Compound & Symmetry & System & Theory & Remark & Result \\
\hline
MgBaAsF & P4/nmm & (100) face, film thickness 13.1 Å & N12-SX & - & electron affinity χ 1.85 eV \\
Sc$_{6}$Ge$_{2}$PTe$_{3}$ & C2/m & - & BEEF-vdW & - & computed band-gap energy 0.00 eV \\
SbVO$_{4}$ & Cmc2$_{1}$ & - & MS0 & - & E$_{form}$ -1.96 eV per atom \\
CuScGe & P-62m & - & PBEsol & - & D(E) averaged from about 0.2 eV below to about 0.2 eV above E$_{F}$ 0.172 states/eV per atom \\
Cu$_{3}$Co$_{2}$Zr$_{3}$ & P31m & point defect Cu$_\text{Zr}^{×}$, supercell size: 24 atoms & HISS & - & D(E) averaged from about 0.4 eV below to about 0.4 eV above E$_{F}$ 0.528 states/eV per atom \\
RbGeO$_{6}$I & P312 & (11-20) face, film thickness 5.1 Å & PBEsol & - & E$_{surf}$ 0.72 J/m2 \\
AlCuAu & Ama2 & point defect Pd$_\text{Au}$, 1 out of 12 & LDA & - & D(E) averaged from about 0.4 eV below to about 0.4 eV above E$_{F}$ 0.258 states/eV per atom \\
Ti$_{3}$ScMg$_{2}$S$_{8}$ & R-3m & point defect Sc$_\text{Ti}^{×}$, vs. pure elements, 28 atoms/cell & PBEsol & - & defect formation energy -1.33 eV \\
NiPtCo$_{4}$ & Pmm2 & (110) face, film thickness 8.2 Å & r²SCAN & - & E$_{surf}$ 2.02 J/m2 \\
Pd3AuSb8 & R-3 & (0001) surface, 3.8 Å film & mBEEF & doubtful & workfunction 4.53 eV \\
Sn$_{4}$IrLi & Fmmm & point defect Cu$_\text{Li}$, 1 out of 4 & r²SCAN & - & lattice parameter a 9.356 Å; length of lattice vector b 9.363 Å; unit-cell edge length c 11.35 Å; average of the 10 shortest interatomic distances from the doping site 2.888 Å; lattice volume change on a per-atom basis -0.597 % \\
Cu4C4N4Se3S & R3m & - & PET-OMat-S (machine-learned potential) & - & Voigt–Reuss–Hill shear modulus 16.63 GPa; aggregate Young's modulus Y (VRH) 44.19 GPa; elastic constant C$_{11}$ 51.05 GPa; elastic constant C$_{12}$ 25.20 GPa; elastic constant C$_{13}$ 25.76 GPa; elastic constant C$_{33}$ 184.6 GPa \\
GaAl$_{3}$Te$_{2}$Se$_{2}$ & Cm & - & r²SCAN+D3(BJ) & - & hole effective mass (harmonic mean over directions) 0.367 m₀ \\
AlInSr$_{3}$Si$_{2}$ & Imm2 & (010) face, film thickness 7.2 Å & HSE06 & doubtful: it includes the strain energy of another functional's geometry & E$_{surf}$ 0.84 J/m2 \\
Ca3RhGa3Ge2 & P-62m & (10-10) surface, 11.9 Å film & r²SCAN & - & computed band-gap energy 0.00 eV \\
In$_{7}$Al & P-6m2 & - & vdW-DF3-opt1 & doubtful: it includes the strain energy of another functional's geometry & ΔE$_{mix}$ vs. P63/mmc Al and P63/mmc In 57.21 meV per atom \\